First-principles data

According to r2SCAN on HSE06 geometries, the Ti-Be pair (Ti_Al–Be_Al) in wurtzite AlN (charge -1, spin 1/2, about Cs symmetry, nucleus: Al with 4 N at 1.85 to 1.92 Å, 3.07 Å from the atom with the most spin, mean of 2 alike) has a quadrupole coupling constant CQ(²⁷Al) of 3.66 MHz and a net spin within the atom's Voronoi cell of 0.004 electrons.
According to PBEsol on HSE06 geometries, C on Al's site next to Zn on Al's site in α-Al2O3 in R-3c (charge -1, spin 1/2, about C1 symmetry, nucleus: Al with 6 O at 1.76 to 2.22 Å, 3.21 Å from the atom with the most spin) has a quadrupole coupling constant CQ(²⁷Al) of 9.26 MHz and a net spin within the atom's Voronoi cell of 0.009 electrons.